Compound & Space group & Theory & Result \\
\hline
MgCr₅S₈ & #119 & DFT (r2SCAN) & band-gap shift per unit pressure 32.1 meV/GPa; theoretical slope of E_g versus the natural logarithm of volume -2.67 eV; theoretical change in the smallest direct energy gap per unit volumetric strain -2.31 eV; logarithmic derivative of the magnetic moment with respect to volume 0.31; inverse volume compressibility 83.1 GPa \\
Ca₃CrN₃ & #63 & DFT (r2SCAN) & band-gap shift per unit pressure -17.3 meV/GPa; theoretical slope of E_g versus the natural logarithm of volume 1.61 eV; theoretical change in the smallest direct energy gap per unit volumetric strain 1.61 eV; logarithmic derivative of the magnetic moment with respect to volume 0.83; inverse volume compressibility 93.4 GPa \\
CaLaCrTiO₆ & #7 & r2SCAN+U & band-gap shift per unit pressure -11.0 meV/GPa; theoretical slope of E_g versus the natural logarithm of volume 2.09 eV; theoretical change in the smallest direct energy gap per unit volumetric strain 0.46 eV; logarithmic derivative of the magnetic moment with respect to volume 0.21; inverse volume compressibility 190 GPa \\
layered perovskite Li₂SrTa₂O₇ & #139 & DFT (r2SCAN) & band-gap shift per unit pressure 5.6 meV/GPa; theoretical slope of E_g versus the natural logarithm of volume -0.54 eV; theoretical change in the smallest direct energy gap per unit volumetric strain 0.58 eV; inverse volume compressibility 96.2 GPa \\
PtTiS4 & C2/m & r2SCAN+rVV10 & band-gap shift per unit pressure -126 meV/GPa; theoretical slope of E_g versus the natural logarithm of volume 3.77 eV; theoretical change in the smallest direct energy gap per unit volumetric strain 3.25 eV; inverse volume compressibility 29.9 GPa \\
BiFeVO₅ & #2 & r2SCAN+U & band-gap shift per unit pressure -42.8 meV/GPa; theoretical slope of E_g versus the natural logarithm of volume 2.36 eV; theoretical change in the smallest direct energy gap per unit volumetric strain 1.65 eV; logarithmic derivative of the magnetic moment with respect to volume 0.02; inverse volume compressibility 55.2 GPa \\
tripotassium hexachloromolybdate & #14 & r2SCAN+U+rVV10 & band-gap shift per unit pressure 30.4 meV/GPa; theoretical slope of E_g versus the natural logarithm of volume -0.68 eV; theoretical change in the smallest direct energy gap per unit volumetric strain -0.78 eV; logarithmic derivative of the magnetic moment with respect to volume 0.04; inverse volume compressibility 22.4 GPa \\
AuCrS₄ & #10 & DFT (r2SCAN) & band-gap shift per unit pressure -34.0 meV/GPa; theoretical slope of E_g versus the natural logarithm of volume 1.68 eV; theoretical change in the smallest direct energy gap per unit volumetric strain 0.78 eV; logarithmic derivative of the magnetic moment with respect to volume 0.25; inverse volume compressibility 49.4 GPa \\
CaCuCrTe₃ & #11 & r2SCAN+rVV10 & band-gap shift per unit pressure 43.2 meV/GPa; theoretical slope of E_g versus the natural logarithm of volume -1.96 eV; theoretical change in the smallest direct energy gap per unit volumetric strain 0.18 eV; logarithmic derivative of the magnetic moment with respect to volume 0.47; inverse volume compressibility 45.4 GPa \\
C₁₆H₂₆N₂O₇ & #1 & r2SCAN+rVV10 & band-gap shift per unit pressure 34.5 meV/GPa; theoretical slope of E_g versus the natural logarithm of volume -0.52 eV; theoretical change in the smallest direct energy gap per unit volumetric strain -0.66 eV; inverse volume compressibility 15.0 GPa \\
ABW-type RbAlSiO₄ & - & DFT (r2SCAN) & band-gap shift per unit pressure 111 meV/GPa; theoretical slope of E_g versus the natural logarithm of volume -5.21 eV; theoretical change in the smallest direct energy gap per unit volumetric strain -5.21 eV; inverse volume compressibility 46.8 GPa \\
Ca2TaMoO6 & P21/c & r2SCAN+U & band-gap shift per unit pressure -11.4 meV/GPa; theoretical slope of E_g versus the natural logarithm of volume 1.98 eV; theoretical change in the smallest direct energy gap per unit volumetric strain 1.37 eV; logarithmic derivative of the magnetic moment with respect to volume 0.15; inverse volume compressibility 174 GPa \\
Li3NbO4 & C2/m & DFT (r2SCAN) & band-gap shift per unit pressure -21.6 meV/GPa; theoretical slope of E_g versus the natural logarithm of volume 2.02 eV; theoretical change in the smallest direct energy gap per unit volumetric strain 1.90 eV; inverse volume compressibility 93.6 GPa \\
murdochite-type Ni₆MnO₈ & - & r2SCAN+U & band-gap shift per unit pressure -6.3 meV/GPa; theoretical slope of E_g versus the natural logarithm of volume 1.17 eV; theoretical change in the smallest direct energy gap per unit volumetric strain 1.86 eV; logarithmic derivative of the magnetic moment with respect to volume 0.16; inverse volume compressibility 185 GPa \\
Bi2MnF12 & P1 & r2SCAN+U & band-gap shift per unit pressure -88.0 meV/GPa; theoretical slope of E_g versus the natural logarithm of volume 2.09 eV; theoretical change in the smallest direct energy gap per unit volumetric strain 2.01 eV; logarithmic derivative of the magnetic moment with respect to volume 0.02; inverse volume compressibility 23.7 GPa \\
FeTiTe & #216 & DFT (r2SCAN) & band-gap shift per unit pressure 2.6 meV/GPa; theoretical slope of E_g versus the natural logarithm of volume -0.41 eV; theoretical change in the smallest direct energy gap per unit volumetric strain -2.06 eV; inverse volume compressibility 157 GPa \\